[ωB97X-D3(BJ)] exit-channel complex of the gas-phase WH3Cl3 + BH3 → WH4Cl2 + BH2Cl ligand exchange, singlet state: r_W–Cl (bond cleaved in the reaction) = 2.71 Å, W-Cl Mayer bond order (bond broken by the reaction) = 0.23, r_B–H (bond cleaved in the reaction) = 1.32 Å, B-H Mayer bond order (bond broken by the reaction) = 0.57, W–H distance (bond formed in the reaction) = 1.88 Å, MBO of the W–H bond that forms in the reaction = 0.39
[ωB97X-D3(BJ)] product complex of the gas-phase abstraction Sc(N(CH3)2)3 + NH2 → Sc(CH3NCH2)(N(CH3)2)2 + NH3, spin-1/2 state: entropy with respect to the infinitely separated reactants (298 K, 1 bar) = -120.5 J/(mol K), scandium–nitrogen interatomic distance for the additional bond joining the reactants = 2.34 Å, bond order (Mayer) of the additional Sc···N bonding interaction between the reactants = 0.34, sum of Hirshfeld atomic charges Σq over the fragment from reactant 1 = -0.10 e, net unpaired spin population on the atoms from the first reactant = 0.98
[r²SCAN] tetragonal GeO2, Mo interstitial: distance between Mo and its nearest neighbor O in the +6 charge state = 1.75 Å, distance between Mo and its nearest neighbor O in the +5 charge state = 1.78 Å, distance between Mo and its nearest neighbor O in the +3 charge state = 1.90 Å, distance between Mo and its nearest neighbor O in the +2 charge state = 1.96 Å
[r²SCAN] amorphous indium gallium zinc oxide with an atomic ratio of In:Ga:Zn = 3:2:1, O atom (neighbours Ga at 1.85 Å (which has 3 O), Zn at 2.00 Å (4 O), Zn at 2.03 Å (4 O), In at 2.34 Å (6 O); 2.34 Å from the defect) at an O vacancy with one H 3.3 Å away (charge 0; as H on metal; the missing O was bonded to 1 Ga and 3 Zn; the metals nearest to the vacant site are Ga at 1.7 Å, In at 1.9 Å, Zn at 2.2 Å, Ga at 3.3 Å and In at 3.8 Å) (remark: not checked against measurements; a learned potential made the glass; this form is never the stable one in HSE06): isotropic hyperfine interaction constant of the ¹⁷O nucleus = -48.1 MHz, smallest-magnitude principal component of the oxygen-17 hyperfine interaction = -31.7 MHz, intermediate-magnitude principal value of the ¹⁷O hyperfine tensor = -32.0 MHz, ¹⁷O hyperfine principal value (largest in magnitude) = -80.5 MHz
[r2SCAN + one-dimensional multiphonon theory with HSE06 coupling] InGaZnO4 (space group P2/m), Sn on Ga's site next to a vacancy of Zn, with its cations ordered, net spin 1 μB at charge +2 and 0 μB at charge +1 (remark: one charge is never the lowest (negative U); from an extrapolated curve; such values missed their lab check badly, and real capture can be far faster): direct nonradiative multiphonon hole capture cross section at T = 300 K, initial charge state +1 = 2.4e-22 cm²
[r²SCAN] amorphous In-Zn oxide (In:Zn = 2:1), In atom (bonded to 6 O; 3.05 Å from the defect) at interstitial H (charge -1; as H on metal; nearest metals In at 2.0 Å, In at 2.1 Å, In at 2.8 Å, In at 3.0 Å and Zn at 3.0 Å) (remark: such values missed their lab check, which had only other elements; a learned potential made the glass; usually not the lowest form at this charge; includes a lasting rearrangement of the glass): QCC C_Q for In-115 = 99 MHz, quadrupole asymmetry parameter η = 0.09
[PBEsol] bare (0001) surface of α-Al2O3, band of the rock of CH3 bonded to N (mixed with the antisymmetric deformation of CH3 bonded to N; the highest in wavenumber of 4 such; one mode per cell) at the reacting site after the step SiMe2(NMe2)2 → SiMe2(NMe2)* + NMe2*, 1.4 nm² supercell (remark: not checked against measurements; other bonds also changed, which the equation doesn't show; the product may have lower forms; rough, from few k-points): IR intensity per cell summed over both in-plane directions = 5.9 km/mol
[r2SCAN+rVV10] hydroxylated monoclinic HfO2(001), with 7.6 bridging OH per nm², band of the Hf-Cl stretch of Cl bonded to Hf (one mode per cell) at the reacting site after the step O-H* + O-HfCl3* → (O)2HfCl2* + HCl (earlier: HfCl4 binds at O-H and loses Cl as HCl; one surface proton had also moved), 1.1 nm² cell (remark: not checked against measurements; the product may have lower forms; less sure, as it couples to atoms that were held): surface-normal component of the infrared intensity per cell = 19 km/mol
[r²SCAN] 4H-SiC (space group No. 186), S-on-C substitution paired with a missing C atom, at two h-type C lattice sites, spin moment 1 μB in the +1 charge state and 0 μB in the 0 charge state (remark: such values missed their lab check): photoluminescence linewidth at 0 K for recombination of a conduction-band electron with the defect in charge state +1 = 0.38 eV, PL band width W(0 K) for hole capture by the 0 state = 0.35 eV
[r2SCAN+rVV10] C/Fe(100) (single adatom) (remark: this method missed its lab check on barriers): adatom migration barrier for hopping in the most favorable direction = 1.329 eV
[PBEsol ΔSCF on r2SCAN geometries] TiN(001)/a-SiO2/TiN(001) stack with 1.7 extra O atoms per nm², Si atom (bonded to 2 O at 1.66 to 1.76 Å, 1 N at 1.93 Å and 1 Ti at 2.56 Å; 2.9 Å from the defect's centre; 2.0 Å into the amorphous SiO2 from the electrode's outer plane) at H on O's site (2.0 Å into the amorphous SiO2 from the electrode's outer plane) in a stack (remark: atoms' shifts narrowly missed their lab check; one small model of the interface; the oxide's binding energies are probably too high): Si 2p core-electron binding energy (CEBE) from the Fermi level, with one-line calibration to experiment = 101.50 eV
[HSE06] rutile SnO2 (space group No. 136), Rh-on-Sn substitution, total magnetic moment 1 μB for q = 0 and 0 μB for q = -1: offset ΔQ of the potential energy curve minima for charge states 0 and -1 = 0.99 amu^½ Å, largest atom displacement on changing charge state, 0/-1 = 0.07 Å
[r²SCAN] amorphous In-Ga-O with In:Ga = 1:2, O atom (bonded to 1 In and 2 Ga; 3.90 Å from the defect) at interstitial H (charge +1; as a hydroxyl; nearest metals Ga at 2.2 Å, Ga at 2.4 Å, Ga at 2.7 Å, Ga at 2.7 Å and Ga at 2.8 Å) (remark: not checked against measurements; a learned potential made the glass; includes a lasting rearrangement of the glass; without the cell's charged background, about 0.2 eV higher per unit of positive charge; with the core hole its sign may differ): initial-state O 1s core-level binding energy shift relative to the O average in the defect-free film = 0.17 eV, O 1s binding energy shift in the initial-state approximation, relative to the same atom without the defect = 0.12 eV
[HSE06 on r2SCAN geometries] amorphous In-Ga-Zn oxide (In:Ga:Zn = 5:1:6), Zn atom (bonded to 3 O; to 4 O without the defect; 1.68 Å from the defect) at an O vacancy (charge 0; the missing O was bonded to 2 In and 2 Zn; nearest metals In at 1.7 Å, Zn at 1.7 Å, In at 2.4 Å, Zn at 2.7 Å and Zn at 3.1 Å) (remark: such values missed their lab check; a learned potential made the glass): ⁶⁷Zn NMR quadrupolar coupling parameter C_Q = 29.5 MHz
[r2SCAN+rVV10//rev-vdW-DF2] the reaction AlCl3* → AlCl2* + Cl* on Al/Ir-terminated IrAl(110) precovered with 15.6 Ir per nm², 1.02 nm² cell (remark: the same calculation in rev-vdW-DF2 missed its lab check on clean surfaces' barriers; an adsorbed state may be short-lived): activation energy from the adsorbed reactant = 0.27 eV
[r2SCAN+rVV10] amorphous SiOCN with 11% H (modelled as Si40O40N18C10H14), reaction Si-O + HBr → Si-Br + H-O of one molecule with one Si-O bond, at one 1.63 Å bond picked for a low transition state, with the attacked Si bonded to 4 O, and the leaving O to 2 Si at an angle of 156° to the bond, at the transition state (remark: the glass is a bond-switching model): ν_imag (rest of the glass frozen) = 24 cm-1, internuclear distance r between the attacked silicon and the leaving oxygen = 1.85 Å, Si–Br_mol distance at the attacked Si = 2.66 Å, r(Br_mol···H_transferred) = 2.03 Å, internuclear distance r from the migrating H to the leaving-group O = 1.02 Å